When LiSScSe in R3m, no. 160 is calculated with r2SCAN + spin-orbit coupling, the energy separation between the VBM and the split-off band is 0.30 eV, the spin splitting of the valence band is 0.00 meV and the conduction band spin-splitting energy is 0.00 meV.

When Cu₃Ga₄MgSr₂ in P4̄m2, no. 115 is calculated with DFT-r2SCAN, the DOS(EF) is 0.51 per eV per atom.